Computed values

According to G0W0 from r2SCAN, Bi₂Pd₃Te₂ (space group No. 12) has a G0W0 quasiparticle lifetime of electrons 2 eV above the Fermi level of 7.2 fs, a G₀W₀ IMFP for 2 eV electrons of 2.9 nm, a G₀W₀ IMFP for 5 eV electrons of 1.9 nm, an inelastic lifetime τ of 2 eV holes in the G0W0 approximation of 9.7 fs and a hole IMFP at 2 eV (G0W0) of 2.04 nm.

At the G0W0 from r2SCAN level, InZr2S4 (space group P2/m) shows a G0W0 quasiparticle lifetime of electrons 2 eV above the Fermi level of 2.05 fs, a G₀W₀ IMFP for 2 eV electrons of 0.9 nm, a G₀W₀ IMFP for 5 eV electrons of 0.6 nm, an inelastic lifetime τ of 2 eV holes in the G0W0 approximation of 8.7 fs and a hole IMFP at 2 eV (G0W0) of 2.8 nm.

According to G0W0 from r2SCAN, CaCu4P3 (space group P4/mmm) has a G0W0 quasiparticle lifetime of electrons 2 eV above the Fermi level of 12.1 fs, a G₀W₀ IMFP for 2 eV electrons of 5.6 nm, a G₀W₀ IMFP for 5 eV electrons of 1.9 nm, an inelastic lifetime τ of 2 eV holes in the G0W0 approximation of 6.7 fs and a hole IMFP at 2 eV (G0W0) of 2.1 nm.

According to G0W0 from r2SCAN, Pt₂Mo (space group No. 71) has a G0W0 quasiparticle lifetime of electrons 2 eV above the Fermi level of 4.8 fs, a G₀W₀ IMFP for 2 eV electrons of 2.6 nm, a G₀W₀ IMFP for 5 eV electrons of 1.6 nm, an inelastic lifetime τ of 2 eV holes in the G0W0 approximation of 9.0 fs and a hole IMFP at 2 eV (G0W0) of 3.2 nm.

At the G0W0 from r2SCAN level, Al₃AuTa₂ (space group No. 194) shows a G0W0 quasiparticle lifetime of electrons 2 eV above the Fermi level of 10.0 fs, a G₀W₀ IMFP for 2 eV electrons of 4.0 nm, a G₀W₀ IMFP for 5 eV electrons of 1.1 nm, an inelastic lifetime τ of 2 eV holes in the G0W0 approximation of 7.1 fs and a hole IMFP at 2 eV (G0W0) of 2.41 nm.

According to G0W0 from r2SCAN, Sc₅SbS₄ (space group No. 71) has a G0W0 quasiparticle lifetime of electrons 2 eV above the Fermi level of 2.3 fs, a G₀W₀ IMFP for 2 eV electrons of 0.42 nm, a G₀W₀ IMFP for 5 eV electrons of 0.4 nm, an inelastic lifetime τ of 2 eV holes in the G0W0 approximation of 7.5 fs and a hole IMFP at 2 eV (G0W0) of 3.2 nm.

According to G0W0 from r2SCAN, AuPd₃Mg₂ (space group No. 65) has a G0W0 quasiparticle lifetime of electrons 2 eV above the Fermi level of 11.5 fs, a G₀W₀ IMFP for 2 eV electrons of 12.9 nm, a G₀W₀ IMFP for 5 eV electrons of 2.2 nm, an inelastic lifetime τ of 2 eV holes in the G0W0 approximation of 11.8 fs and a hole IMFP at 2 eV (G0W0) of 2.1 nm.

At the G0W0 from r2SCAN level, NaTc3As2 (space group C2/m) shows a G0W0 quasiparticle lifetime of electrons 2 eV above the Fermi level of 7.7 fs, a G₀W₀ IMFP for 2 eV electrons of 1.64 nm, a G₀W₀ IMFP for 5 eV electrons of 1.0 nm, an inelastic lifetime τ of 2 eV holes in the G0W0 approximation of 5.2 fs and a hole IMFP at 2 eV (G0W0) of 1.1 nm.